Q: What does r2SCAN on r2SCAN+rVV10 geometries give for a C atom (bonded to H and 2 C; one of 6 alike) of intact adsorbed Mg(EtCp)2 on hydroxyl-terminated α-Al₂O₃(0001) at a bridging OH coverage of 15.3 nm⁻² (coverage 0.73 per nm²) (remark: partly dissociated, with a bond stretched by over 18%)?
A: The ground-state Bader charge of C is -0.10 e, the Q_Bader of C (final state, incl. core-hole charge) is -1.25 e, the gain in QTAIM electron population of the adsorbate due to the core hole (exaggerates the charge transfer) is 0.12 and the highest minus lowest initial-state C 1s core-level shift (CLS) among like atoms is 0.60 eV.

Q: What does r2SCAN on r2SCAN+rVV10 geometries give for a C atom (bonded to 3 H and Al; one of 3 alike) of intact adsorbed AlMe3 on Si(100)-(2×1) with every dimer capped by one NH₂ and one H, the NH₂ groups aligned on one side of the row (coverage 0.85 per nm²)?
A: The ground-state Bader charge of C is -0.68 e, the Q_Bader of C (final state, incl. core-hole charge) is -1.33 e, the gain in QTAIM electron population of the adsorbate due to the core hole (exaggerates the charge transfer) is 0.08 and the highest minus lowest initial-state C 1s core-level shift (CLS) among like atoms is 0.34 eV.

Task: estimate the r2SCAN on r2SCAN+rVV10 geometries result for a C atom (in C2H6In; bonded to 3 H and In; C-In 2.15 Å) of reacted InMe3 (split into C2H6In (on F and O) and CH3 (on Zn)) on fluorinated wurtzite ZnO(101̄0) with 11.9 F per nm² (coverage 0.75 per nm²) (remark: the surface is metastable, as it has a lower form; other products may be lower).
Answer: ground-state Bader charge of C -0.50 e, Q_Bader of C (final state, incl. core-hole charge) -1.24 e and gain in QTAIM electron population of the adsorbate due to the core hole (exaggerates the charge transfer) 0.14

Task: estimate the r2SCAN on r2SCAN+rVV10 geometries result for a C atom (in C6H18N3Si; bonded to 3 H and N; C-N 1.50 Å; one of 4 alike) of reacted SiH(NMe2)3 (split into C6H18N3Si (on N and Si) and H (on N)) on adsorbate-free β-Si₃N₄(0001) (coverage 0.67 per nm²) (remark: the surface is metastable, as it has a lower form; other products may be lower).
Answer: ground-state Bader charge of C 0.25 e, Q_Bader of C (final state, incl. core-hole charge) -0.79 e, gain in QTAIM electron population of the adsorbate due to the core hole (exaggerates the charge transfer) 0.15 and highest minus lowest initial-state C 1s core-level shift (CLS) among like atoms 0.65 eV

Q: What does DFT (r2SCAN) give for a complex of a titanium atom occupying a silicon lattice site and the hydrogen interstitial (Ti_Si–Hᵢ) in 4H-CSi (4H polytype, charge +1, on the Si site with 4 C at 1.88 to 1.89 Å, atom: C with 1 H at 1.08 Å and 3 Si at 1.87 Å, 1.1 Å from the defect)?
A: The ground-state Bader charge of C is -1.93 e and the defect-induced change in the Bader charge on carbon is 0.80 e.

Q: What does DFT (r2SCAN) give for a complex of a carbon atom occupying an oxygen lattice site and a lanthanum atom occupying a hafnium lattice site (C_O–La_Hf) in monoclinic HfO₂ (charge +3, on the O site with 3 Hf at 2.04 to 2.14 Å, atom: C with 2 O at 1.30 to 1.33 Å and 2 Hf at 2.38 to 2.65 Å, part of the defect)?
A: The ground-state Bader charge of C is 1.14 e.

Q: What does r2SCAN on r2SCAN+rVV10 geometries give for a C atom (in C3H9Si; bonded to 3 H and Si; C-Si 1.86 Å; one of 2 alike) of reacted SiMe3Cl (split into C3H9Si (on O) and Cl (on Ti)) on clean rutile TiO₂(110) (coverage 0.87 per nm²) (remark: other products may be lower)?
A: The ground-state Bader charge of C is -0.80 e, the Q_Bader of C (final state, incl. core-hole charge) is -1.44 e and the gain in QTAIM electron population of the adsorbate due to the core hole (exaggerates the charge transfer) is 0.14.

Task: estimate the DFT (r2SCAN) result for a complex of a carbon atom occupying an oxygen lattice site and a lanthanum atom occupying a zirconium lattice site (C_O–La_Zr) in monoclinic O₂Zr [#14] (charge +3, on the O site with 3 Zr at 2.05 to 2.16 Å, atom: C with 2 O at 1.31 to 1.32 Å and 2 Zr at 2.47 to 2.62 Å, part of the defect).
Answer: ground-state Bader charge of C 1.11 e

Task: estimate the r2SCAN on r2SCAN+rVV10 geometries result for a C atom (bonded to 3 H and C; C-C 1.52 Å; one of 2 alike) of intact adsorbed tBuNH2 on Ir(111), with a quarter layer of O in fcc hollows (2×2) (coverage 0.98 per nm²).
Answer: ground-state Bader charge of C -0.04 e, Q_Bader of C (final state, incl. core-hole charge) -1.12 e and gain in QTAIM electron population of the adsorbate due to the core hole (exaggerates the charge transfer) 0.26

Task: estimate the r2SCAN on r2SCAN+rVV10 geometries result for a C atom (in C3H9ClSbSiTe; bonded to 3 H and Si; one of 3 alike) of the adsorbed product of the step O-SbCl2* + Te(SiMe3)2 → O-SbCl(Te(SiMe3))* + SiMe3Cl (earlier: SbCl3 binds at O-H and loses Cl as HCl) on α-cristobalite SiO2(101) with 4.9 single silanols per nm² (coverage 0.61 per nm²) (remark: the product may have lower forms; less sure, as electrons probably drifted into a level that the hole pulls down).
Answer: Q_Bader of C (final state, incl. core-hole charge) -1.41 e and gain in QTAIM electron population of the adsorbate due to the core hole (exaggerates the charge transfer) 0.09

Q: What does r2SCAN on r2SCAN+rVV10 geometries give for a C atom (in C9H17N2Zr; bonded to H, 2 C and Zr; one of 5 alike) of the adsorbed product of the step O-H* + ZrCp(NMe2)3 → O-Zr(C5H5)(NMe2)2* + HNMe2 on Ge(100)-(2×1) with every dimer capped by one OH and one H, the OH groups aligned on one side of the row (coverage 0.78 per nm²) (remark: the product may have lower forms)?
A: The ground-state Bader charge of C is -0.22 e, the Q_Bader of C (final state, incl. core-hole charge) is -1.27 e, the gain in QTAIM electron population of the adsorbate due to the core hole (exaggerates the charge transfer) is 0.14 and the highest minus lowest initial-state C 1s core-level shift (CLS) among like atoms is 0.21 eV.

Task: estimate the DFT (r2SCAN) result for an added carbon atom in amorphous Al₆₀Ti₄₀ (in one cell, at the most stable site, with nearby atoms Ti 2.03, Ti 2.04, Al 2.07, Ti 2.12, Ti 2.18, Ti 2.18 Å away) (remark: a learned potential made the glass).
Answer: C Bader charge -2.34 e, approximate V̄_C per atom 5.1 Å^3, shift in the cell's net magnetic moment on C addition 1.13 μ_B and largest shift in a host atom's position (one titanium atom) 0.32 Å